DFT results

At the PBE0-D3(BJ)/SMD//B3LYP-D4 level, acid hydrolysis of the Si–N bond in the SiBN cluster model SiF3-NHBH2 by aqueous H3O⁺ (extra explicit waters: 3, etchant: 1 M, mechanism: associative) (remark: this method missed its lab check; the change with temperature is unreliable; probably too high, as the hydronium must stay beside the bond; ωB97M-V's Si-N barriers are far below those from measured etch rates) shows a log10 of the Eyring rate per bond in s⁻¹ (80 °C, 1 mol/L of etchant) of -2.9 and a log10 of the Eyring rate per bond in s⁻¹ (160 °C, 1 mol/L of etchant) of -1.7. At the r²SCAN-D4/SMD//B3LYP-D4 level, the aqueous oxidation of the Si-Ge bond of SiH(OH)2-GeH3 (a cluster model of SiGe) by H2O2 with HCl (3 further explicit waters, etchant at 1 mol/L, its parts already together, multistep oxidation) (remark: this method missed its lab check; the change with temperature is unreliable; ωB97M-V's barriers for Ge and SiGe are far above those from measured etch rates) shows a log10 of the Eyring rate per bond in s⁻¹ (80 °C, 1 mol/L of preassociated etchant) of 4.6. According to LC-ωPBE-D3(BJ)/SMD//B3LYP-D4, the aqueous cleavage of the Ga-As bond of Ga(OH)2(H2O)-AsH2 (a cluster model of GaAs) by HF (4 further explicit waters, etchant at 1 mol/L, a path on which the metal first binds the new group) (remark: this method missed its lab check; the change with temperature is unreliable; the metal has fewer neighbors than in many solids, so may react far more easily than its film; the metal may hold too few waters; ωB97M-V's barriers on metals are below measured ones) has a log10 of the Eyring rate per bond in s⁻¹ (80 °C, 1 mol/L of etchant) of 3.2. At the PBE0-D3(BJ)/SMD//B3LYP-D4 level, Mo-O bond breaking by OH⁻(aq) in MoO3 modeled as a MoO2(OH)-OMoO2OH cluster (1 further explicit water, etchant at 1 mol/L, hydrolysis) (remark: this method missed its lab check; the change with temperature is unreliable; the metal has fewer neighbors than in many solids, so may react far more easily than its film; the metal may hold too few waters; with so few waters the barrier may be far off; ωB97M-V's barriers on metals are below measured ones; forms with a further bridge, which can be much lower, were left out) shows a log10 of the Eyring rate per bond in s⁻¹ (80 °C, 1 mol/L of etchant) of 9.7. According to ωB97M-V/SMD//B3LYP-D4, Si cluster model Si(SiH3)2(OH)-H undergoing Si-H oxidation by H2O2 in water (multistep oxidation in 1 M etchant with 3 extra explicit solvent waters) (remark: this method missed its lab check) has a log10 of the Eyring rate per bond in s⁻¹ (25 °C, 1 mol/L of etchant) of -9.4 and a log10 of the second-order Eyring rate constant per bond in L mol⁻¹ s⁻¹ (25 °C, dilute limit) of -9.4. At the r²SCAN-D4/SMD//B3LYP-D4 level, Si–N bond cleavage by HF together with H3O⁺ in the silicon nitride cluster model Si(OH)3-NHSi(NH2)3 in aqueous solution (reactants plus 3 explicit H2O, preformed etchant complex conc. 1 M, associative mechanism) (remark: this method missed its lab check; the change with temperature is unreliable; ωB97M-V's Si-N barriers are far below those from measured etch rates) shows a log10 of the Eyring rate per bond in s⁻¹ (80 °C, 1 mol/L of preassociated etchant) of 7.9. According to ωB97M-V/C-PCM//B3LYP-D4, Si-Ge bond oxidation in an aqueous medium with H2O2 as the oxidizing agent (SiGe represented by a Si(GeH3)(OH)2-GeH3 cluster) (multistep oxidation in 1 M etchant with 4 extra explicit solvent waters) (remark: this method missed its lab check; the change with temperature is unreliable; ωB97M-V's barriers for Ge and SiGe are far above those from measured etch rates) has a log10 of the Eyring rate per bond in s⁻¹ (80 °C, 1 mol/L of etchant) of -1.2. According to LC-ωPBE-D3(BJ)/SMD//B3LYP-D4, the aqueous cleavage of the Si-O bond of Si(OH)2F-OH by two HF (3 further explicit waters, etchant at 1 mol/L, its parts already together, associative path) (remark: this method missed its lab check; the change with temperature is unreliable) has a log10 of the Eyring rate per bond in s⁻¹ (80 °C, 1 mol/L of preassociated etchant) of 4.5.